DFT results

formula & system & method & remark & ionisation energy (vertical) [eV] & adiabatic ionization potential [eV] \\
\hline
gaseous BMe2(SMe) & name: (methanethiolato)dimethylborane & PBE0-D3(BJ)//ωB97X-D3(BJ) & not checked against measurements & 9.29 & 8.82 \\